Simulation summary

Calculations on the ligand-exchange pathway from HfF4 + AlCl3 to HfClF3 + AlCl2F in the gas phase with PW6B95-D3(BJ)//ωB97X-D3(BJ) (remark: not checked against measurements) yield a reaction enthalpy at 298 K of -2.9 kJ/mol.
Calculations on a near-interface Si dangling bond with three Si back-bonds at Si2N2O/Si(001) (1.0 Å into the Si from interface 2, total charge -1, reaction: Si-H + H in a bond of the channel → bare Si + H2) with r²SCAN (remark: one path at one site in one model; the bonds that change differ from those named; the products have a lower arrangement; the same calculation in HSE06 missed its lab check) yield a reverse barrier of 0.74 eV and a reaction energy (final less initial state) of 1.21 eV.
With HSE06 (relaxed in HSE06), we obtain for a peroxide defect (q = +2) formed by hole self-trapping in amorphous In-Ga oxide with In:Ga = 2:1 (on atoms within a few angstroms of one oxygen site at the valence band top, originally bonded to gallium at 1.82 Å and indium at 2.11 and 2.25 Å) (remark: a learned potential made the glass; not checked against measurements, and a related check on crystals missed; one site in one model) an effective correlation energy U of -0.59 eV.
Calculations on Ta2N (P-3m1) (geometry optimized at the r²SCAN level) with r2SCAN+SOC yield a product ρλ of resistivity and mean free path (constant mean free path, along a) of 12.5 ×10⁻¹⁶ Ω m², a product ρλ of resistivity and mean free path (constant mean free path, along c) of 7.91 ×10⁻¹⁶ Ω m² and a product ρλ of resistivity and mean free path (constant mean free path, from the conductivity's mean over directions) of 10.5 ×10⁻¹⁶ Ω m².
With r²SCAN, we obtain for F on O's site next to a vacancy of O in monoclinic ZrO2 (P21/c) (charge -1, on the O site with 4 Zr at 2.15 to 2.27 Å and the O site with 3 Zr at 2.05 to 2.16 Å) (remark: such values missed their lab check, which had only other elements) an initial-state Zr 3d binding-energy shift from the perfect crystal (one atom 1.3 Å from the defect's centre) of -1.33 eV, an initial-state Zr 3d binding-energy shift from the perfect crystal (one atom 2.4 Å from the defect's centre) of -0.89 eV, an initial-state Zr 3d binding-energy shift from the perfect crystal (one atom 2.6 Å from the defect's centre) of -1.00 eV, an initial-state Zr 3d binding-energy shift from the perfect crystal (one atom 3.0 Å from the defect's centre) of 0.07 eV, an initial-state Zr 3d binding-energy shift from the perfect crystal (one atom 3.5 Å from the defect's centre) of 0.04 eV and an initial-state Zr 3d binding-energy shift from the perfect crystal (one atom 3.7 Å from the defect's centre) of -0.65 eV.
With LAK on r2SCAN geometries, we obtain for a Ga atom (bonded to 4 O; 2.84 Å from the defect) at interstitial H (charge -1; as a hydroxyl; nearest metals Ga at 2.3 Å, Zn at 2.3 Å, In at 2.6 Å, Ga at 2.8 Å and Ga at 3.0 Å) in amorphous 1:2:1 indium-gallium-zinc oxide (remark: such values missed their lab check; a learned potential made the glass; it may ionize in a larger cell; metals trap two of the electrons, and in HSE06 such forms are almost never as stable as charge +1) a quadrupole coupling C_Q of ⁷¹Ga of -18.0 MHz.
With GGA-PBEsol, we obtain for CoSi2 (Fm-3m) (CaF2-type, under uniaxial tensile stress along [100]) (remark: past the first instability in r2SCAN) a true tensile stress (at 60% tensile strain) of 41.1 GPa, a true tensile stress (at 62.5% tensile strain) of 40.8 GPa, a true tensile stress (at 65% tensile strain) of 40.5 GPa and a true tensile stress (at 67.5% tensile strain) of 40.1 GPa.
Calculations on a C atom (in C3H9Si; bonded to 3 H and Si) of the adsorbed product of the step SiMe3(NMe2) → SiMe3* + NMe2* on clean Mo(110) surface (adsorption density 0.89 nm⁻²) with r2SCAN+rVV10 (remark: the product may have lower forms) yield a shortest bond length C-H of 1.09 Å, a longest bond length C-H of 1.10 Å, a bond length C-Si of 1.90 Å and a height above the adsorbate-free surface's top heavy atom of 3.5 Å.
With GGA-PBEsol, we obtain for an adsorbed molybdenum cluster of 4 atoms on clean TiC(100) (most stable cluster geometry obtained, surface reaction not included) (remark: the same calculation in r2SCAN+rVV10 missed its lab check) a binding energy per atom against isolated adatoms (positive if bound) of 1.23 eV, an energy per atom relative to the bulk metal of 1.45 eV, a binding energy per atom against free atoms (positive if bound) of 5.67 eV and an energy to split into adsorbed clusters of 2 and 2 atoms of 3.04 eV.
Calculations on ion-pair production in the gas phase (e + CF2ClI → CFClI⁺ + F⁻ + e) with B2GP-PLYP-D3(BJ)//ωB97X-D3(BJ) (remark: not checked against measurements) yield a thermochemical threshold energy at 0 K of 9.19 eV.
With GGA-PBEsol, we obtain for wurtzite AlN with 25% Ca and 12.5% Ta on the cation sublattice (fully relaxed Al30Ca12Ta6N48 supercell, one special quasi-random structure) a static permittivity perpendicular to c (at fixed strain) of 11.66 and a static permittivity along c (at fixed strain) of 14.62.
Calculations on an In atom (bonded to 5 O; 3.31 Å from the defect) at interstitial H (charge +1; as a hydroxyl; nearest metals Zn at 2.4 Å, Zn at 2.5 Å, Zn at 2.6 Å, In at 2.7 Å and Zn at 2.9 Å) in glassy InGaZnO4 with r²SCAN (remark: such values missed their lab check, which had only other elements; a learned potential made the glass; includes a lasting rearrangement of the glass) yield a quadrupole coupling C_Q of ¹¹⁵In of 181 MHz and a field-gradient asymmetry η of 0.53.
With rev-vdW-DF2, we obtain for O(ads) on the (Al,Ni)-terminated (110) face of NiAl (1.4 O atoms per nm², energetically preferred site) a vibrational frequency of O in the fixed host (lowest of three modes) of 295 cm⁻¹, a vibrational frequency of O in the fixed host (middle of three modes) of 447 cm⁻¹ and a vibrational frequency of O in the fixed host (highest of three modes) of 507 cm⁻¹.
With CCSD(T)//ωB97X-D3(BJ), we obtain for dissociative ionization of gaseous ZnFI into ZnI + F⁺ + 2 e⁻ by electron impact (remark: not checked against measurements) a thermochemical threshold energy at 0 K of 22.53 eV.
Calculations on dissociative electron capture by gaseous RuOBr2 to give RuBr2 + O⁻ with PBE0-D3(BJ)//ωB97X-D3(BJ) (remark: not checked against measurements; a ground state's spin is unsure) yield a thermochemical threshold energy at 0 K of 2.74 eV.
Calculations on a near-interface N dangling bond with three Ga back bonds for Si3N4 on polar-oriented GaN (0.8 Å into the GaN from interface 2, the N face, (000-1), of GaN against Si3N4, total charge +1, reaction: N-H + H on an anion → bare N + H2) with r²SCAN (remark: one path at one site in one model; not checked against measurements) yield an energy of the initial state relative to the neutral dangling bond alone, H2 in the gas and a hole at the valence edge of GaN of -5.13 eV.
Calculations on the etch step (*Si)SiF3 + HF(g) → *SiH + SiF4(g) (HF breaking the last Si-Si back bond; once the site has reacted with 2 F2) on Si(100)-(2×1), with one F on each dimer atom (1.18 nm² cell) with RPBE//r2SCAN+rVV10 (remark: not checked against measurements) yield an adsorption energy before reaction (negative if bound) of 0.14 eV, a reaction energy (from the separated reactants to the separated products) of -2.12 eV, a reaction energy (from the separated reactants to the adsorbed products, before desorption) of -1.89 eV and a desorption energy of the gaseous product of -0.23 eV.
With r2SCAN+rVV10, we obtain for the reaction F(g) → F(surface) on originally adsorbate-free NiSi(010) (space group setting Pnma, shortest cell edge b) after an uptake of 14.2 F atoms/nm² (surface unit cell of 1.13 nm²) (remark: not checked against measurements; a rebuilt layer, which a real surface needn't reach; the starting surface has a lower form) a mean reaction energy (from zero up to this coverage) of -5.11 eV.
With RPBE-D3//r2SCAN+rVV10, we obtain for BF3 adsorbate on dimerized Si0.5Ge0.5(100), 2×1 reconstruction, every dimer atom carrying exactly one Cl (molecular adsorption, coverage 0.82 nm⁻²) (remark: not checked against measurements; one random arrangement of the alloy) an adsorption energy (negative if bound) of -0.11 eV.
Calculations on SiCl3OH adsorbed on Si-terminated tetragonal WSi2(112) with detailed balance with unit sticking on r2SCAN+rVV10//rev-vdW-DF2 (remark: the same calculation in rev-vdW-DF2 missed its lab check on binding energies) yield a log10 of the desorption rate constant in s⁻¹ (200 °C) of 11.1, a log10 of the desorption rate constant in s⁻¹ (300 °C) of 12.1 and a log10 of the desorption rate constant in s⁻¹ (400 °C) of 12.7.
Calculations on a free pair of neutral nickel and mercury atoms (most stable electronic state found within the spin-unrestricted approach) with scalar-relativistic Hartree-Fock (remark: unlike r2SCAN's) yield a net number of unpaired spins (0.45 Å apart) of 2, a net number of unpaired spins (1.2 Å apart) of 2, a net number of unpaired spins (1.6 Å apart) of 2 and a net number of unpaired spins (1.8 Å apart) of 2.
With LC-ωPBE-D3(BJ)/SMD//B3LYP-D4, we obtain for the aqueous acid etch step on an oxidized Hf nitride surface (cluster Hf(OH)3-NH2, Hf-N bond hydrolyzed with H3O⁺) (reactants plus 3 explicit H2O, etchant conc. 1 M, hydrolysis route) (remark: this method missed its lab check; the change with temperature is unreliable; the metal has fewer neighbors than in many solids, so may react far more easily than its film; the metal may hold too few waters; ωB97M-V's barriers on metals are below measured ones) a log10 of the Eyring rate per bond in s⁻¹ (80 °C, 1 mol/L of etchant) of 5.1 and a log10 of the Eyring rate per bond in s⁻¹ (160 °C, 1 mol/L of etchant) of 6.6.
Calculations on an O atom (bonded to 1 In and 3 Zn at 1.96 to 2.16 Å) in amorphous In-Ga-Zn oxide (In:Ga:Zn = 1:1:4) (defect-free, quenched sample 4) with LAK on r2SCAN geometries (remark: such values missed their lab check; a learned potential made the glass) yield a quadrupole coupling C_Q of ¹⁷O of -2.05 MHz.
With transition-state theory on optB88-vdW//r2SCAN+rVV10, we obtain for the reaction O-H* + HfCp2Me2 → O-Hf(C5H5)2Me* + CH4 (HfCp2Me2 = bis(cyclopentadienyl)dimethylhafnium) at a full inhibitor layer of butanethiol (bound by BuSH + OH* → C4H9S* + H2O; 3.3 per nm²), less one molecule per cell, on amorphous HfO2 with 6.7 OH per nm² (1.19 nm² cell, gas at 10 Pa) (remark: not checked against measurements; one patch of a glass that a learned potential made; with estimated vibrations) a Arrhenius activation energy of desorption of the gaseous product (250 °C) of 0.06 eV and a log10 of the rate constant of desorption of the gaseous product in s⁻¹ (250 °C) of 12.3.